DFT results

Q: What does rev-vdW-DF2 give for decomposition of adsorbed Rh(C₂H₅)(PF₃)₂ to adsorbed Rh(PF₃)₂ and adsorbed C₂H₅ on Al/Rh-terminated RhAl(110) (remark: this method missed its lab check)?
A: The activation barrier relative to the adsorbed reactant is 0.34 eV.

Task: estimate the r2SCAN+rVV10//rev-vdW-DF2 result for the F-transfer step from adsorbed PF₃ to the Mo(110) surface, PF₃* → PF₂* + F* (remark: the same calculation in rev-vdW-DF2 missed its lab check).
Answer: activation barrier relative to the adsorbed reactant 0.31 eV and Ea,app (from the gas-phase reactant) -1.57 eV

Task: estimate the r2SCAN+rVV10//rev-vdW-DF2 result for CC(O)CHCO* → CHC(C)O* + CO* on Rh(211) (remark: the same calculation in rev-vdW-DF2 missed its lab check; the slab's lower magnetic state isn't used).
Answer: activation barrier relative to the adsorbed reactant 0.61 eV

Task: estimate the rev-vdW-DF2 result for the H-transfer step from adsorbed CH₃CNCH₃ to the Ru(10-11) surface, CH₃CNCH₃* → CH₃NCCH₂* + H* (remark: this method missed its lab check).
Answer: activation barrier relative to the adsorbed reactant 0.42 eV

Q: What does RPBE//rev-vdW-DF2 give for CH₃CH(CH₃)NCH(ads) → CH₃C(CH₃)NCH(ads) + H(ads) on Si-terminated CoSi₂(111)?
A: The activation barrier relative to the adsorbed reactant is 1.27 eV.

Q: What does RPBE//rev-vdW-DF2 give for SiCl₃F* dissociation to SiCl₂F* + Cl* on the NiSi(111) surface exposing both Ni and Si (remark: the reactant is unbound in this method, so this means little)?
A: The activation barrier relative to the adsorbed reactant is 0.75 eV.

Q: What does rev-vdW-DF2 give for the reaction CH3* → CH2* + H* on Al-terminated θ-CuAl2(001) (remark: this method missed its lab check)?
A: The activation barrier relative to the adsorbed reactant is 1.47 eV.

Task: estimate the r2SCAN+rVV10//rev-vdW-DF2 result for Al(CH₃)₃Br* → Al(CH₃)₂Br* + CH₃* on W(110) (remark: the same calculation in rev-vdW-DF2 missed its lab check; a bond is so stretched that an adsorbate may be little more than its pieces; a reactant or product has no intact minimum).
Answer: activation barrier relative to the adsorbed reactant 0.02 eV

Q: What does r2SCAN+rVV10//rev-vdW-DF2 give for the reaction Mo(NH)Cl* → Mo(HCl)N* on Mo/N-terminated β-Mo2N(001) (remark: the same calculation in rev-vdW-DF2 missed its lab check; a lower path, on which other bonds change too, may exist; a much lower path may exist)?
A: The activation barrier relative to the adsorbed reactant is 3.38 eV.

Task: estimate the rev-vdW-DF2 result for cleavage of bromine from surface-bound SiH₂Br, with SiH₂ and Br both staying adsorbed, on C54-TiSi₂(111) terminated by silicon (remark: this method missed its lab check).
Answer: activation barrier relative to the adsorbed reactant 0.09 eV

Q: What does rev-vdW-DF2 give for the ligand detachment step Al(CH₃CH(CH₂)CH₃)2I(ad) → Al(CH₃CH(CH₂)CH₃)I(ad) + CH₃CH(CH₂)CH₃(ad) on the Al-terminated gamma-TiAl(110) slab (remark: this method missed its lab check)?
A: The activation barrier relative to the adsorbed reactant is 0.01 eV and the Ea,app (from the gas-phase reactant) is -1.54 eV.

Task: estimate the optB88-vdW//rev-vdW-DF2 result for the reaction Al(CH2CHCH2)(N(CH3)2)* → Al(CH2CHCH2)* + N(CH3)2* on Al/Co-terminated CoAl(110) (remark: the same calculation in rev-vdW-DF2 missed its lab check).
Answer: activation barrier relative to the adsorbed reactant 0.92 eV

Q: What does rev-vdW-DF2 give for MoBr* + * → Mo* + Br* on Si-terminated tetragonal MoSi₂(112), with * a surface site (remark: this method missed its lab check)?
A: The activation barrier relative to the adsorbed reactant is 0.91 eV.

Task: estimate the optB88-vdW//rev-vdW-DF2 result for the reaction CH₂C(a) → CHC(a) + H(a) on PtSi(011), Si termination, b < a < c axis convention (remark: the same calculation in rev-vdW-DF2 missed its lab check; the surface itself rearranges).
Answer: activation barrier relative to the adsorbed reactant 0.86 eV

Q: What does rev-vdW-DF2 give for the reaction OSiO* → SiO* + O* on Ru/Si-terminated CsCl-type RuSi(110) (remark: this method missed its lab check; the surface itself rearranges; a pose that displaces a surface atom is lower)?
A: The activation barrier relative to the adsorbed reactant is 1.13 eV.

Task: estimate the RPBE//rev-vdW-DF2 result for SiF₂(ads) → SiF(ads) + F(ads) on Si-terminated RhSi(011) (MnP type, axes b < a < c).
Answer: activation barrier relative to the adsorbed reactant 0.51 eV and Ea,app (from the gas-phase reactant) -1.43 eV